crystal	symmetry	method	result
radium palladium oxide RaPdO3	P63/mmc, hexagonal	r2SCAN meta-GGA	EFG tensor eigenvalue Vzz for Ra 33.6 ×10²¹ V/m²; electric field gradient asymmetry η at the radium nucleus 0.00; EFG tensor eigenvalue Vzz for O -13.9 ×10²¹ V/m²; electric field gradient asymmetry η at the oxygen nucleus 0.05; magnitude of e²qQ/h at the O site 8.59 MHz; highest nuclear quadrupole resonance frequency of oxygen 2.58 MHz
rubidium potassium palladium arsenide RbKPdAs	Ama2, orthorhombic	r²SCAN+rVV10	EFG tensor eigenvalue Vzz for Rb -3.66 ×10²¹ V/m²; electric field gradient asymmetry η at the rubidium nucleus 0.45; magnitude of e²qQ/h at the Rb site 11.8 MHz; highest nuclear quadrupole resonance frequency of rubidium 6.10 MHz; EFG tensor eigenvalue Vzz for K -1.43 ×10²¹ V/m²; electric field gradient asymmetry η at the potassium nucleus 0.18
calcium platinum phosphide CaPt5P2	Immm, orthorhombic	r2SCAN meta-GGA	EFG tensor eigenvalue Vzz for Ca 2.13 ×10²¹ V/m²; electric field gradient asymmetry η at the calcium nucleus 0.20; magnitude of e²qQ/h at the Ca site 2.10 MHz; highest nuclear quadrupole resonance frequency of calcium 0.449 MHz; EFG tensor eigenvalue Vzz for P 5.58 ×10²¹ V/m²; electric field gradient asymmetry η at the phosphorus nucleus 0.04
C10H8CdCl2N2	Pban, orthorhombic	r²SCAN+rVV10	EFG tensor eigenvalue Vzz for N -7.12 ×10²¹ V/m²; electric field gradient asymmetry η at the nitrogen nucleus 0.23; magnitude of e²qQ/h at the N site 3.52 MHz; highest nuclear quadrupole resonance frequency of nitrogen 2.85 MHz; EFG tensor eigenvalue Vzz for Cd -7.74 ×10²¹ V/m²; electric field gradient asymmetry η at the cadmium nucleus 0.02
Hf-Ru-Pd compound Hf4Ru3Pd	Pmmm, orthorhombic	r2SCAN meta-GGA	EFG tensor eigenvalue Vzz for Pd 2.87 ×10²¹ V/m²; electric field gradient asymmetry η at the palladium nucleus 0.39; magnitude of e²qQ/h at the Pd site 45.9 MHz; highest nuclear quadrupole resonance frequency of palladium 13.4 MHz
Na3YPu2S6	C2/m	r2SCAN meta-GGA	EFG tensor eigenvalue Vzz for Y 1.61 ×10²¹ V/m²; electric field gradient asymmetry η at the yttrium nucleus 0.10
Ca-Rh-In compound Ca2RhIn6	P-3m1, trigonal	r2SCAN meta-GGA	EFG tensor eigenvalue Vzz for Ca 1.12 ×10²¹ V/m²; electric field gradient asymmetry η at the calcium nucleus 0.00; magnitude of e²qQ/h at the Ca site 1.11 MHz; highest nuclear quadrupole resonance frequency of calcium 0.237 MHz; EFG tensor eigenvalue Vzz for Rh -1.74 ×10²¹ V/m²; electric field gradient asymmetry η at the rhodium nucleus 0.00
Ni-Rh-Zn compound NiRh3Zn4	P4/mmm, tetragonal	r2SCAN meta-GGA	EFG tensor eigenvalue Vzz for Ni -2.02 ×10²¹ V/m²; electric field gradient asymmetry η at the nickel nucleus 0.00; magnitude of e²qQ/h at the Ni site 7.92 MHz; highest nuclear quadrupole resonance frequency of nickel 3.96 MHz